Simulation summary

DFT-PBEsol gives LaB$_6$ (Pm$\bar{3}$m) a bulk modulus B of 181 GPa. Experimentally, it has a bulk modulus of 163.2 GPa (single crystal, 300 K, derived from measured elastic constants, sound velocity). DFT-PBE predicts that AgAlSeS (I2$_1$2$_1$2$_1$) has an elastic Debye temperature θ$_D$ of 241.9 K. MACE-MPA-0 (machine-learned potential) predicts that ordered W$_{0.75}$Mo$_{0.25}$B$_2$ (P3m1) (-1.6% uniaxial strain along [0001]) has a cell volume per atom of 9 Å3/atom. DFT-PBE predicts that Ga$_2$S$_2$Te (I4$_1$md) (-3.6% biaxial strain in the (001) plane, other dimensions held) has a calculated direct band gap of 1.865 eV. PET-OMat-S (machine-learned potential) gives ordered Ta$_{0.5}$Nb$_{0.5}$Ru$_3$ (P4/mmm) a formation energy of -0.1 eV atom⁻¹. GFN1-xTB (tight binding) predicts that PbSi5C6 (P3m1) (+0.8% biaxial strain in the (10-10) plane) has a strain energy of 1.935 meV atom⁻¹ and a half-trace of the in-plane stress tensor (compression negative) of 3.163 GPa. PBE+D3(BJ) predicts that Hf2S3Se (P-3m1) has an electron effective mass of 0.54 m_0. DFT-PBE predicts that TiNb$_3$Ru$_4$ (Cmmm) (+2% uniaxial strain along [100]) has a cell volume per atom of 16 Å3/atom.